substrate-free ZrO2 film with a thickness of 12 cation layers, cut parallel to the (011) plane of the polar Pca21 crystal, c as the polar axis, unpassivated, surface polarity assigned as cleaved by LDA on r2SCAN+rVV10 geometries (remark: not checked against measurements) => parent-crystal ΔE vs. bulk monoclinic (P21/c) 40.1 meV per cation
o-hafnium(IV) oxide (No. 29), palladium at an interstitial site (Pd(i)) by DD-RSH-CAM (remark: a further charge may be stable; a lower state may be missing; this method missed its lab check) => maximum stable charge state, q_max 4 e, lowest stable charge state -4 e
cyclic adsorbate cyclo[CCH(O)CH2CH2CCHCH2CH2] on a Rh(111) slab by RPBE//rev-vdW-DF2 (remark: the same calculation in rev-vdW-DF2 missed its lab check) => ΔE_form with H2O, CH4 and H2 gases as the energy reference 10.69 eV
Al(CH3)2F on Al/Rh-terminated RhAl(110) by rev-vdW-DF2 (remark: this method missed its lab check) => adsorption energy (negative values indicate binding) -1.71 eV, ΔEf [Al(s), CH4(g), HF(g), H2(g) reference] -1.81 eV